First-principles data

VCrFe5 (I4mm) by r2SCAN (remark: doubtful) -> theoretical band-gap energy 0.0 eV
Bi4 Se1 Te5 (010) (C2/m, monoclinic), 6.5 Å thick film by HSE12 (remark: doubtful: so small a gap may close between the k-points) -> theoretical band-gap energy 0.1 eV
cobalt zinc silicide Co2ZnSi (Fm-3m, cubic) by HSE06 -> theoretical band-gap energy 0.0 eV
LaSn (Cmcm), (001) surface, 6.6 Å film by PBEsol -> theoretical band-gap energy 0.0 eV